monoclinic KNaAg2C4N4 (P2/m, No. 10), at 6 GPa
functional: PBE0
computed energy band gap: 4.43 eV

tetragonal tin monophosphide (I4mm, No. 107)
functional: PET-OMAD-S (machine-learned potential)
bulk modulus: 57 GPa

monoclinic MgCd2ZnSO3 (Pm, No. 6), -0.8% uniaxial strain along [010]
functional: SevenNet-0 (machine-learned potential)
remark: without LO-TO splitting
highest-frequency Γ mode without LO–TO splitting: 488 cm^-1

cubic LuRu (Pm-3m, No. 221)
functional: r2SCAN+SOC
heat of formation: -0.47 eV atom⁻¹

tetragonal Hg5Se2Te3 (I-4m2, No. 119)
functional: r2SCAN
heat of formation: -0.21 eV atom⁻¹

orthorhombic dicobalt carbide (Pnnm, No. 58), -2.4% uniaxial strain along [100]
functional: r2SCAN
maximum first-shell C–neighbour separation r_max: 1.887 angstrom
mean ε_trans: 0.868 %

orthorhombic NbAuAl (Cmcm, No. 63)
functional: BEEF-vdW
volume: 17.1 A^3/atom

tetragonal Ga2AlBAs4 (I-42m, No. 121)
functional: PET-OMAD-S (machine-learned potential)
bulk modulus: 77 GPa

rhombohedral CsNa2YCl6 (R3, No. 146)
functional: r2SCAN
remark: doubtful
electron band mass: 4.73 m_0

Mg3Hg4S5Se2 (R3m)
functional: PBEsol
volume: 25.1 A^3/atom

trigonal KLiCdTe2 (P3m1, No. 156)
functional: PBEsol
elastic stiffness coefficient c13: 13.16 GPa
elastic stiffness coefficient c33: 35.23 GPa
elastic stiffness coefficient c44: 12.79 GPa
VRH Poisson's ratio: 0.270
longitudinal wave velocity of the polycrystalline aggregate: 3.040 km s⁻¹
polycrystalline transverse sound velocity: 1.706 km s⁻¹

monoclinic Ge2TeS2 (Cc, No. 9)
functional: HSE06
bulk modulus: 7 GPa

Mo4N3 (I4/mmm)
functional: PBEsol
volume: 10.7 A^3/atom

Mg5S4Te (I-4m2)
functional: r2SCAN
lowest Γ-point phonon frequency excluding acoustic modes (imaginary reported as negative): 54.20 cm^-1
direction-averaged optical dielectric constant: 4.082
n_∞ (orientational average): 2.020
double refraction (n_e − n_o): -0.004

monoclinic CaSiGeO5 (C2/c, No. 15)
functional: r2SCAN
direction-averaged optical dielectric constant: 3.266
n_∞ (orientational average): 1.807

Mg3Sc4Hf (P4/mmm)
functional: LDA
DOS near E_F (about ±0.2 eV): 1.239 states/eV per atom

Zr2Co2Ni (Immm)
functional: AM05
remark: doubtful: it includes the strain energy of another functional's geometry
heat of formation: -0.34 eV atom⁻¹

rhombohedral Sr2AsCl (R-3m, No. 166), +1% biaxial strain in the (0001) plane
functional: vdW-DF2
volume: 33.4 A^3/atom

tetragonal YTi2N3 (I4/mmm, No. 139)
functional: HSE06
remark: without LO-TO splitting
highest-frequency Γ mode without LO–TO splitting: 610 cm^-1

tetragonal Ru2Rh4In5Ga (I4mm, No. 107), +3% uniaxial strain along [110]
functional: r2SCAN
remark: without LO-TO splitting
highest-frequency Γ mode without LO–TO splitting: 231 cm^-1

monoclinic Cu2InGaO4 (P2/m, No. 10)
functional: PBEsol
electron band mass: 0.47 m_0

tetragonal lithium aluminum selenide (I4/mcm, No. 140)
functional: LDA
m_h* (harmonic average over directions): 0.614 m_0

orthorhombic selenium(IV) oxide (Pmc21, No. 26), +1% uniaxial strain along [010]
functional: LDA
computed energy band gap: 3.67 eV

orthorhombic Rb3KI4 (Cmmm, No. 65), -3% biaxial strain in the (001) plane, other dimensions held
functional: PBEsol
E_strain: 7.643 meV/atom
average in-plane stress (σ_xx + σ_yy)/2 (tensile > 0): -0.939 GPa